Calculated properties

Ta2Pt3 (Cmcm) | PET-MAD-S 1.6 (machine-learned potential) | incompressibility 193 GPa
AgPd$_{2}$Zn (#225), initialized in the I4/mmm phase | PBEsol (remark: doubtful: differences from other cells or methods may come from unequal k-meshes, smearings or other settings) | incompressibility 161 GPa
La4ZrN5 (I4/m) | PET-OMAD-S (machine-learned potential) | incompressibility 143 GPa
SrLu$_{2}$HfO$_{6}$ (#148), constrained to the SrLa$_{2}$HfO$_{6}$ lattice | r2SCAN | incompressibility 86 GPa
Co$_{5}$Ag$_{3}$ (#25) | EAM (force field) | incompressibility 153 GPa
Sc$_{5}$In$_{2}$N$_{7}$ (#12), ordered C2/m structure with 38% unlike-atom pairs | PET-OMAD-S (machine-learned potential) | incompressibility 191 GPa
GeSi$_{4}$ (#141) | PBEsol | incompressibility 89 GPa
Cr2Fe (Fmmm) | MEAM (force field) | incompressibility 187 GPa
SrMnP (P4/nmm), at 4.5 GPa | SevenNet-l3i5 (machine-learned potential) (remark: doubtful: it relaxed to a cell whose proportions differ from the given one's by over 8%) | incompressibility 74 GPa
Cs$_{2}$NbCl$_{4}$I$_{2}$ (#139) | PET-MAD-S 1.6 (machine-learned potential) | incompressibility 12 GPa
platinum monosilicide (PtSi) (#12) | PBEsol | incompressibility 180 GPa
TaNbS$_{5}$ (#129) | MACE-MPA-0 (machine-learned potential) (remark: doubtful: it relaxed to a cell whose proportions differ from the given one's by over 8%) | incompressibility 36 GPa
Ba$_{5}$Mg (#123) | PBEsol | incompressibility 10 GPa
Na$_{2}$CoNiO$_{4}$ (#12) | MACE-MPA-0 (machine-learned potential) | incompressibility 107 GPa
Zr$_{2}$Au$_{4}$Ag$_{3}$ (#12) | PET-MAD-S 1.6 (machine-learned potential) | incompressibility 116 GPa
CoPd3Ni3 (R3m) | EAM (force field) | incompressibility 157 GPa
Hg$_{4}$SSe$_{2}$Te (#99) | PBEsol | incompressibility 63 GPa
Cu$_{3}$IrCd$_{8}$ (#221) | PBEsol | incompressibility 76 GPa
NbWMoSe$_{6}$ (#156) | rVV10 | incompressibility 50 GPa
Cd$_{3}$AsCl$_{3}$ (#6) | r2SCAN | incompressibility 14 GPa
Ru5Au (P4/mmm) | HSE06 | incompressibility 291 GPa
CoNi$_{3}$Se$_{4}$ (#215) | LDA | incompressibility 52 GPa
Sr$_{2}$SnS$_{3}$ (#15) | MACE-MPA-0 (machine-learned potential) | incompressibility 43 GPa
BaCaAsH (P63mc), on the lattice of BaCaPH | PBEsol | incompressibility 41 GPa
RuAl$_{2}$ (#62) | PBEsol | incompressibility 173 GPa
Sr$_{3}$Al$_{3}$Si$_{2}$SbO$_{14}$ (#150) | PBEsol | incompressibility 109 GPa
W$_{3}$SiC (#63) | PBEsol | incompressibility 285 GPa
CuSbSeTe (#166) | PET-OMat-S+D3(BJ) (machine-learned potential) | incompressibility 43 GPa
Mn2PtNiN (P4/mmm, no. 123), at 10 GPa | r2SCAN | incompressibility 232 GPa
Cs2PdTe2 (Immm) | SevenNet-l3i5+D3(BJ) (machine-learned potential) | incompressibility 23 GPa
TiZr$_{3}$Co$_{4}$ (#47) | MACE-MPA-0 (machine-learned potential) | incompressibility 136 GPa
Mn$_{3}$Co$_{2}$ (#15) | MEAM (force field) | incompressibility 167 GPa